Calculated properties

We ran MACE-MPA-0 (machine-learned potential) on Fe2Si (P-3m1) and found that its atomic volume is 11.0 A^3/atom.